Computed values

With r²SCAN+rVV10, we obtain for gamma-InSe a net magnetization of 0.00 Bohr magnetons per atom. Calculations on hexagonal Cu4YLaH [P-6m2] with DFT (r2SCAN) yield a net magnetization of 0.05 Bohr magnetons per atom. With DFT (r2SCAN), we obtain for ThCoP [Pnma] a net magnetization of 0.00 Bohr magnetons per atom. Calculations on tetragonal Ir4NdB4 [P42/n] with DFT (r2SCAN) (remark: 4f moments left out) yield a net magnetization of 0.00 Bohr magnetons per atom. With r²SCAN+rVV10, we obtain for orthorhombic CsN2 [Immm] (remark: the magnetic order is undecided) a net magnetization of 0.00 Bohr magnetons per atom. With DFT (PBE), we obtain for KAg2Si2 [I4/mmm] a net magnetization of 0.00 Bohr magnetons per atom. With DFT (r2SCAN), we obtain for trigonal TlPd2Ba3 [P-3m1] a net magnetization of 0.00 Bohr magnetons per atom. With r²SCAN+U, we obtain for orthorhombic FeK3O4 [Fmm2] a net magnetization of 0.00 Bohr magnetons per atom. Calculations on c-BN with HSE06+D3 yield a net magnetization of 0.00 Bohr magnetons per atom. Calculations on triclinic CdBi7O6Cl11 [P-1] with DFT (r2SCAN) yield a net magnetization of 0.00 Bohr magnetons per atom. Calculations on CaBPO5 [P3121] with DFT (r2SCAN) yield a net magnetization of 0.00 Bohr magnetons per atom. Calculations on tetragonal Ni4La3B4C3 [I4/mmm] with DFT (r2SCAN) yield a net magnetization of 0.00 Bohr magnetons per atom. With DFT (r2SCAN), we obtain for BiBO3 [R-3c] a net magnetization of 0.00 Bohr magnetons per atom. Calculations on orthorhombic ordered Cs0.5Rb0.5S [Pmmn] with r²SCAN+rVV10 yield a net magnetization of 0.00 Bohr magnetons per atom. Calculations on monoclinic Ir2Ca2Si [C2/c] with DFT (r2SCAN) yield a net magnetization of 0.00 Bohr magnetons per atom. Calculations on rhombohedral LaSCl [R-3m] with r²SCAN+rVV10 yield a net magnetization of 0.00 Bohr magnetons per atom. Calculations on orthorhombic TiTl2O3 [Cmc21] with DFT (r2SCAN) yield a net magnetization of 0.00 Bohr magnetons per atom. With DFT (r2SCAN), we obtain for Ti5(CN2)N5 [Pmmm] (remark: the magnetic order is undecided) a net magnetization of 0.02 Bohr magnetons per atom. Calculations on monoclinic BeTbCl5 [C2/c] with r²SCAN+rVV10 (remark: 4f moments left out) yield a net magnetization of 0.00 Bohr magnetons per atom. Calculations on EuNiP [P-6m2] with DFT (r2SCAN) yield a net magnetization of 2.20 Bohr magnetons per atom. Calculations on trigonal Sn6Ni6Ta5 [P31] with DFT (r2SCAN) yield a net magnetization of 0.00 Bohr magnetons per atom. With r²SCAN+rVV10, we obtain for trigonal RhAgRb2Cl6 [P-3m1] a net magnetization of 0.00 Bohr magnetons per atom. With r²SCAN+D4, we obtain for tetragonal CuAgI2 [P4/nmm] a net magnetization of 0.00 Bohr magnetons per atom. With DFT (r2SCAN), we obtain for tetragonal Au2Zr [I4/mmm] (remark: the magnetic order is undecided) a net magnetization of 0.00 Bohr magnetons per atom. With r²SCAN+rVV10, we obtain for double perovskite InBa2SbO6 a net magnetization of 0.00 Bohr magnetons per atom. With DFT (r2SCAN), we obtain for monoclinic Ru2WTiP2 [P21/m] (remark: the magnetic order is undecided) a net magnetization of 0.06 Bohr magnetons per atom. Calculations on tetragonal Ga2Sr3O5I2 [I4/mmm] with r²SCAN+rVV10 yield a net magnetization of 0.00 Bohr magnetons per atom. Calculations on SrPtAl2 [Cmcm] with DFT (r2SCAN) yield a net magnetization of 0.00 Bohr magnetons per atom. Calculations on rhombohedral SnZnF6 [R-3] with PBE0 yield a net magnetization of 0.00 Bohr magnetons per atom. With rev-vdW-DF2, we obtain for orthorhombic PtCs2Te2 [Immm] a net magnetization of 0.00 Bohr magnetons per atom. Calculations on monoclinic ordered Ge0.75Si0.25O2 [C2/m] with DFT (r2SCAN) yield a net magnetization of 0.00 Bohr magnetons per atom. With DFT (PBE), we obtain for orthorhombic RhBa [Cmcm] a net magnetization of 0.00 Bohr magnetons per atom.